Relaxed structures from a DFT study of these cases:
- bis(ethylbenzene)molybdenum adsorbed on chlorinated monoclinic HfO2(-111), with 2.3 terminal Cl and 6.9 bridging Cl per nm²
- the reaction Mo(PhEt)2 → Mo(PhEt)* + PhEt (Mo(PhEt)2 = bis(ethylbenzene)molybdenum) on chlorinated monoclinic HfO2(-111), with 2.3 terminal Cl and 6.9 bridging Cl per nm²

They can include metastable forms and reference structures, such as a clean host or a free molecule. Learned potentials proposed many of the starting structures, and made any amorphous part.

A slab (C16Cl24H20Hf36MoO60), relaxed in r2SCAN+rVV10 with the first 42 atoms held:
157
Lattice="11.8704 0 0 -4.9449 11.0328 0 0 0 35" pbc="T T F"
Cl 4.512 2.11 6
Cl -1.092 5.788 6.001
Cl 5.172 9.465 6
Cl -0.351 2.509 6.469
Cl 5.913 6.187 6.468
Cl 0.31 9.863 6.469
Cl 7.944 3.608 6.684
Cl 2.34 7.286 6.684
Cl -3.265 10.963 6.684
Cl 7.888 0.628 6.99
Cl 2.283 4.305 6.99
Cl -3.322 7.982 6.99
O 10.39 0.469 8.192
Hf 9.594 2.335 8.177
O 4.785 4.146 8.191
Hf 3.989 6.012 8.177
O -0.821 7.824 8.192
Hf -1.616 9.69 8.177
Hf 3.752 2.41 8.281
Hf -1.853 6.087 8.281
Hf 4.412 9.765 8.281
O 4.139 0.48 8.472
O -1.466 4.158 8.473
O 4.799 7.835 8.473
Hf 6.124 0.074 8.667
Hf 0.519 3.752 8.666
Hf 6.784 7.429 8.666
O 1.78 2.051 8.759
O 8.045 5.728 8.76
O 2.44 9.406 8.759
Hf 0.452 0.42 8.874
Hf 6.717 4.098 8.874
Hf 1.112 7.775 8.874
O 5.896 2.092 9.122
O 0.29 5.77 9.122
O 6.556 9.447 9.122
O -0.585 2.196 9.509
O 5.68 5.873 9.509
O 0.076 9.551 9.509
O 8.383 2.891 9.671
O 2.778 6.569 9.671
O -2.828 10.246 9.671
O 3.759 2.92 10.388
O -1.844 6.597 10.39
O 4.419 10.277 10.392
O 6.622 0.187 10.748
O 1.017 3.87 10.748
O 7.285 7.546 10.748
O 0.229 0.289 10.985
O 6.494 3.966 10.985
O 0.89 7.641 10.985
Hf 5.44 2.028 11.284
Hf -0.167 5.707 11.284
Hf 6.096 9.389 11.284
O 4.193 0.408 11.455
O -1.415 4.086 11.455
O 4.854 7.763 11.453
Hf -0.277 2.315 11.621
Hf 5.993 5.992 11.622
Hf 0.39 9.665 11.621
Hf 8.523 3.471 11.671
Hf 2.923 7.152 11.666
Hf -2.681 10.831 11.663
O 9.672 1.69 11.834
O 4.068 5.368 11.831
O -1.539 9.044 11.827
Hf 8.424 0.065 11.986
Hf 2.822 3.741 11.977
Hf -2.783 7.417 11.978
O 1.753 1.82 12.291
O 8.021 5.499 12.296
O 2.425 9.17 12.291
O 7.233 1.907 12.515
O 1.633 5.588 12.518
O -3.971 9.265 12.515
O 4.493 2.848 12.883
O -1.107 6.518 12.89
O 5.159 10.198 12.888
O -0.13 2.897 13.646
O 6.142 6.58 13.648
O 0.542 10.235 13.636
O -2.358 10.941 13.748
O 8.84 3.584 13.754
O 3.243 7.26 13.755
O 2.364 3.678 14.14
O -3.23 7.358 14.144
O 3.027 11.027 14.152
Hf 1.547 1.677 14.401
Hf 7.808 5.355 14.408
Hf 2.211 9.03 14.404
O 0.209 0.056 14.516
O 6.471 3.739 14.522
O 0.87 7.406 14.524
Hf 7.708 2.022 14.588
Hf 2.127 5.696 14.573
Hf -3.47 9.38 14.564
O 9.705 1.615 14.823
O 4.112 5.293 14.817
O -1.487 8.977 14.827
Hf 4.496 3.357 14.977
Hf -1.106 7.044 14.983
Hf 5.157 10.722 14.989
O 3.451 1.629 15.126
Hf -1.371 3.439 15.133
O -2.156 5.308 15.133
Hf 4.909 7.117 15.142
O 4.121 8.982 15.136
Hf -0.675 10.809 15.129
Cl 5.972 1.486 16.316
Cl 0.373 5.137 16.265
Cl 6.659 8.808 16.261
Cl 0.317 2.168 16.601
Cl 6.571 5.832 16.619
Cl 0.996 9.536 16.607
Cl 8.6 3.246 16.841
Cl 2.989 6.926 16.828
Cl -2.615 10.607 16.808
Cl 3.722 3.661 17.286
Cl -1.806 7.332 17.316
Cl 4.507 11.009 17.322
H 0.484 0.386 18.704
H 4 0.974 18.724
H -0.913 9.494 18.867
H 10.492 2.342 19.177
H 1.109 2.736 19.401
H 5.919 2.865 19.45
H 7.522 9.023 19.372
H -1.006 4.026 19.578
C 4.093 0.479 19.685
C 0.53 0.123 19.753
C -0.831 10.096 19.763
C -0.963 2.998 19.946
H 3.488 3.103 19.986
C -4.365 9.795 20.132
C 0.475 2.595 20.283
H 5.599 4.366 20.317
C 5.59 3.278 20.405
C 0.562 1.162 20.722
C 4.188 2.774 20.756
H 10.263 2.923 20.824
C 4.149 1.278 20.859
C -0.752 9.46 21.026
Mo -2.555 10.848 21.04
H 0.878 3.242 21.067
H -0.761 8.379 21.085
H 6.316 2.985 21.167
C 7.586 9.448 21.503
H 3.857 3.209 21.704
H 7.65 8.408 21.797
C 4.226 0.624 22.118
C 0.625 0.8 22.095
C -0.696 10.242 22.206
C -4.269 10.471 22.486
H 0.666 1.579 22.848
H 4.25 1.22 23.023
H -0.655 9.76 23.175
H -4.195 10.212 23.535

A slab (C8Cl24H10Hf36MoO60, net moment 2 μB), relaxed in r2SCAN+rVV10 with the first 42 atoms held:
139
Lattice="11.8704 0 0 -4.9449 11.0328 0 0 0 35" pbc="T T F"
Cl 4.512 2.11 6
Cl -1.092 5.788 6.001
Cl 5.172 9.465 6
Cl -0.351 2.509 6.469
Cl 5.913 6.187 6.468
Cl 0.31 9.863 6.469
Cl 7.944 3.608 6.684
Cl 2.34 7.286 6.684
Cl -3.265 10.963 6.684
Cl 7.888 0.628 6.99
Cl 2.283 4.305 6.99
Cl -3.322 7.982 6.99
O 10.39 0.469 8.192
Hf 9.594 2.335 8.177
O 4.785 4.146 8.191
Hf 3.989 6.012 8.177
O -0.821 7.824 8.192
Hf -1.616 9.69 8.177
Hf 3.752 2.41 8.281
Hf -1.853 6.087 8.281
Hf 4.412 9.765 8.281
O 4.139 0.48 8.472
O -1.466 4.158 8.473
O 4.799 7.835 8.473
Hf 6.124 0.074 8.667
Hf 0.519 3.752 8.666
Hf 6.784 7.429 8.666
O 1.78 2.051 8.759
O 8.045 5.728 8.76
O 2.44 9.406 8.759
Hf 0.452 0.42 8.874
Hf 6.717 4.098 8.874
Hf 1.112 7.775 8.874
O 5.896 2.092 9.122
O 0.29 5.77 9.122
O 6.556 9.447 9.122
O -0.585 2.196 9.509
O 5.68 5.873 9.509
O 0.076 9.551 9.509
O 8.383 2.891 9.671
O 2.778 6.569 9.671
O -2.828 10.246 9.671
O 3.764 2.923 10.394
O -1.838 6.587 10.386
O 4.414 10.287 10.383
O 1.022 3.874 10.748
O 7.277 7.536 10.737
O 6.629 0.197 10.756
O 0.22 0.3 10.98
O 6.495 3.967 10.985
O 0.89 7.641 10.991
Hf 5.443 2.031 11.284
Hf -0.152 5.707 11.277
Hf 6.088 9.392 11.271
O 4.208 0.405 11.437
O 4.848 7.763 11.447
O -1.41 4.091 11.454
Hf -0.272 2.317 11.63
Hf 5.987 5.991 11.619
Hf -2.68 10.849 11.648
Hf 8.533 3.478 11.665
Hf 2.919 7.161 11.674
Hf 0.379 9.675 11.663
O 9.672 1.695 11.842
O 4.067 5.37 11.839
O -1.54 9.03 11.837
Hf -2.794 7.423 11.95
Hf 8.422 0.062 11.98
Hf 2.827 3.734 11.988
O 1.759 1.826 12.283
O 8.021 5.495 12.287
O 2.411 9.183 12.299
O -3.972 9.272 12.447
O 7.241 1.924 12.527
O 1.635 5.583 12.527
O 4.497 2.824 12.898
O -1.093 6.526 12.892
O 5.141 10.187 12.877
O 6.159 6.604 13.642
O -0.125 2.919 13.651
O 0.458 10.135 13.714
O -2.289 10.912 13.677
O 8.862 3.612 13.765
O 3.229 7.269 13.764
O 7.965 0.006 14.148
O -3.195 7.372 14.092
O 2.388 3.673 14.155
O 0.175 0.08 14.41
Hf 1.563 1.644 14.407
Hf 7.823 5.373 14.396
Hf 2.183 9.045 14.431
O 6.479 3.765 14.526
O 0.852 7.393 14.538
Hf -3.511 9.441 14.485
Hf 7.726 2.038 14.575
Hf 2.137 5.691 14.577
O 9.706 1.632 14.83
O 4.13 5.3 14.805
Hf -1.124 7.057 14.926
Hf 4.493 3.353 14.999
Hf 5.154 10.731 14.978
Hf -1.345 3.443 15.149
Hf 4.915 7.125 15.133
O 4.15 8.982 15.129
O 3.422 1.623 15.197
O -2.148 5.336 15.185
O -1.645 8.955 15.182
Hf -0.801 10.774 15.297
Cl 5.993 1.469 16.248
Cl 0.391 5.1 16.268
Cl 6.772 8.95 16.307
Cl 0.351 2.081 16.608
Cl 6.629 5.928 16.603
Cl 1.103 9.513 16.63
Cl 8.601 3.261 16.841
Cl 3.017 6.904 16.829
Cl 3.864 3.699 17.314
Cl 4.462 11.012 17.303
Cl -1.663 7.185 17.505
Cl -1.693 10.87 17.698
Mo -2.628 8.948 18.964
H 6.594 7.637 19.096
H 8.046 5.628 19.202
H 6.546 10.141 19.223
C 7.339 8.158 19.684
C 7.314 9.591 19.753
H -2.414 5.58 20.24
C 8.417 5.916 20.19
C 8.372 7.411 20.323
H 1.434 0.329 20.448
C -3.55 10.281 20.482
C -2.445 8.122 20.968
C -2.463 9.556 21.043
H 7.631 4.139 21.157
H 6.541 5.528 21.212
C 7.588 5.224 21.272
H -1.596 7.579 21.362
H -1.625 10.081 21.483
H 7.953 5.478 22.268

A slab (C16Cl24H20Hf36MoO60), relaxed in r2SCAN+rVV10 with the first 42 atoms held:
157
Lattice="11.8704 0 0 -4.9449 11.0328 0 0 0 35" pbc="T T F"
Cl 4.512 2.11 6
Cl -1.092 5.788 6.001
Cl 5.172 9.465 6
Cl -0.351 2.509 6.469
Cl 5.913 6.187 6.468
Cl 0.31 9.863 6.469
Cl 7.944 3.608 6.684
Cl 2.34 7.286 6.684
Cl -3.265 10.963 6.684
Cl 7.888 0.628 6.99
Cl 2.283 4.305 6.99
Cl -3.322 7.982 6.99
O 10.39 0.469 8.192
Hf 9.594 2.335 8.177
O 4.785 4.146 8.191
Hf 3.989 6.012 8.177
O -0.821 7.824 8.192
Hf -1.616 9.69 8.177
Hf 3.752 2.41 8.281
Hf -1.853 6.087 8.281
Hf 4.412 9.765 8.281
O 4.139 0.48 8.472
O -1.466 4.158 8.473
O 4.799 7.835 8.473
Hf 6.124 0.074 8.667
Hf 0.519 3.752 8.666
Hf 6.784 7.429 8.666
O 1.78 2.051 8.759
O 8.045 5.728 8.76
O 2.44 9.406 8.759
Hf 0.452 0.42 8.874
Hf 6.717 4.098 8.874
Hf 1.112 7.775 8.874
O 5.896 2.092 9.122
O 0.29 5.77 9.122
O 6.556 9.447 9.122
O -0.585 2.196 9.509
O 5.68 5.873 9.509
O 0.076 9.551 9.509
O 8.383 2.891 9.671
O 2.778 6.569 9.671
O -2.828 10.246 9.671
O 3.764 2.922 10.392
O -1.838 6.591 10.386
O 4.416 10.283 10.386
O 1.021 3.874 10.747
O 7.28 7.537 10.74
O 6.627 0.196 10.756
O 0.223 0.295 10.983
O 6.494 3.965 10.986
O 0.889 7.642 10.991
Hf 5.441 2.03 11.286
Hf -0.156 5.708 11.284
Hf 6.087 9.39 11.271
O 4.201 0.406 11.443
O -1.413 4.09 11.45
O 4.85 7.763 11.452
Hf -0.274 2.319 11.622
Hf 5.991 5.991 11.622
Hf 8.53 3.477 11.666
Hf 2.921 7.158 11.671
Hf 0.382 9.673 11.652
Hf -2.68 10.844 11.654
O 9.671 1.694 11.836
O 4.069 5.369 11.836
O -1.543 9.037 11.847
Hf 8.426 0.063 11.984
Hf 2.827 3.739 11.983
Hf -2.784 7.41 11.959
O 1.756 1.829 12.279
O 8.02 5.493 12.29
O 2.421 9.179 12.289
O 7.24 1.917 12.525
O 1.635 5.586 12.522
O -3.978 9.262 12.466
O 4.493 2.823 12.9
O -1.1 6.517 12.894
O 5.16 10.199 12.884
O -0.13 2.912 13.645
O 6.147 6.586 13.647
O 0.488 10.165 13.686
O -2.331 10.932 13.708
O 8.855 3.601 13.763
O 3.233 7.265 13.762
O 7.971 0.003 14.147
O 2.381 3.68 14.145
O -3.217 7.354 14.108
Hf 1.55 1.675 14.395
Hf 7.816 5.363 14.405
Hf 2.19 9.041 14.414
O 0.201 0.068 14.499
O 6.472 3.749 14.527
O 0.851 7.4 14.53
Hf -3.516 9.406 14.474
Hf 7.729 2.032 14.574
Hf 2.13 5.698 14.576
O 9.711 1.624 14.832
O 4.119 5.296 14.821
Hf 4.488 3.354 15.003
Hf -1.123 7.057 14.968
O -1.616 8.971 15.048
Hf 5.155 10.724 14.994
Hf 4.914 7.121 15.144
O 4.139 8.98 15.132
O 3.408 1.629 15.195
Hf -1.349 3.443 15.153
O -2.151 5.324 15.173
Hf -0.769 10.787 15.247
Cl 5.985 1.465 16.25
Cl 0.387 5.112 16.268
Cl 6.744 8.882 16.273
Cl 0.357 2.117 16.607
Cl 6.609 5.887 16.615
Cl 1.088 9.519 16.601
Cl 8.599 3.246 16.84
Cl 3.005 6.908 16.835
Cl 3.847 3.677 17.326
Cl 4.5 11 17.322
Cl -1.723 7.241 17.437
Cl -1.93 10.671 17.451
H 0.379 8.072 18.791
H 0.245 0.462 18.868
H 6.811 9.156 18.912
H 0.179 10.553 19.023
H 7.769 6.897 19.394
Mo -2.087 9.076 19.375
H 2.402 1.643 19.453
C 7.581 9.044 19.666
H 0.984 2.642 19.752
C 0.433 8.537 19.768
C 0.594 0.526 19.903
C 8.117 7.759 19.95
C 0.304 9.927 19.9
C 1.504 1.735 20.066
C -3.756 10.226 20.273
H 11.559 0.663 20.507
H 6.21 1.453 20.542
H 4.483 1.318 20.705
H 0.984 6.699 20.757
C -2.72 7.616 20.916
C 0.859 7.77 20.868
H 1.808 1.879 21.105
H -2.288 6.648 21.13
C 0.592 10.566 21.128
C 5.426 1.033 21.184
C -2.729 10.083 21.244
C -2.223 8.786 21.552
H -2.284 10.955 21.704
C 1.149 8.394 22.059
H -1.362 8.707 22.2
C 1.005 9.788 22.192
H 5.365 2.736 22.504
C 5.513 1.658 22.566
H 1.5 7.814 22.905
H 6.487 1.486 23.028
H 1.246 10.253 23.14
H 4.751 1.252 23.235
